First-principles data

Calculations on SrLa2C6 (P21, no. 4) with r2SCAN's bands fitted to HSE06's (with spin-orbit coupling) yield a HSE06+SOC band gap of the bands used of 1.69 eV.

Calculations on Y3AlTe4Se2 (Cmc21, no. 36) (temperature: 900, bands: hse06, carriers: holes, doping: 19) with r2SCAN's bands fitted to HSE06's (with spin-orbit coupling) yield a HSE06+SOC band gap of the bands used of 1.51 eV.

Calculations on CdHfN2 (R-3m) (temperature: 600, bands: hse06, carriers: holes, doping: 19) with r2SCAN's bands fitted to HSE06's (with spin-orbit coupling) yield a HSE06+SOC band gap of the bands used of 2.76 eV.

Calculations on stibnite Sb2S3 with r2SCAN's bands fitted to HSE06's (with spin-orbit coupling) yield a HSE06+SOC band gap of the bands used of 1.76 eV.

Calculations on Cu2ZnTiTe4 (P-42m, no. 111) (temperature: 600, bands: hse06, carriers: holes, doping: 19) with r2SCAN's bands fitted to HSE06's (with spin-orbit coupling) yield a HSE06+SOC band gap of the bands used of 1.86 eV.

With r2SCAN's bands fitted to HSE06's (with spin-orbit coupling), we obtain for ReTeS (F-43m, no. 216) (temperature: 600, bands: hse06, carriers: holes, doping: 19) a HSE06+SOC band gap of the bands used of 0.46 eV.

With r2SCAN's bands fitted to HSE06's (with spin-orbit coupling), we obtain for alpha-SnO (P4/nmm) (temperature: 900, bands: hse06, carriers: electrons, doping: 19) a HSE06+SOC band gap of the bands used of 0.61 eV.

Calculations on chalcopyrite MgSnSb2 (temperature: 600, bands: hse06, carriers: electrons, doping: 19) with r2SCAN's bands fitted to HSE06's (with spin-orbit coupling) yield a HSE06+SOC band gap of the bands used of 1.07 eV.

Calculations on OsMo2Te4 (P-1, no. 2) (temperature: 600, bands: hse06, carriers: electrons, doping: 19) with r2SCAN's bands fitted to HSE06's (with spin-orbit coupling) yield a HSE06+SOC band gap of the bands used of 0.43 eV.

Calculations on MgCdZn2Sb4 (P21, no. 4) (temperature: 900, bands: hse06, carriers: holes, doping: 19) with r2SCAN's bands fitted to HSE06's (with spin-orbit coupling) yield a HSE06+SOC band gap of the bands used of 0.67 eV.

Calculations on Zn2BiSb3 (P41, no. 76) (temperature: 600, bands: hse06, carriers: electrons, doping: 19) with r2SCAN's bands fitted to HSE06's (with spin-orbit coupling) yield a HSE06+SOC band gap of the bands used of 1.04 eV.

Calculations on HgAs2 (P43212, no. 96) (temperature: 600, bands: hse06, carriers: electrons, doping: 19) with r2SCAN's bands fitted to HSE06's (with spin-orbit coupling) yield a HSE06+SOC band gap of the bands used of 0.91 eV.